{"formula": "SnCaSr2Te2Se2", "sg": "P2/m", "xc": "HSE06", "remark": "doubtful: it includes the strain energy of another functional's geometry", "energy relative to the composition-weighted average of Sr2CaSnTe4 and Sr2CaSnSe4 in their P2/m forms [meV/atom]": 49.87}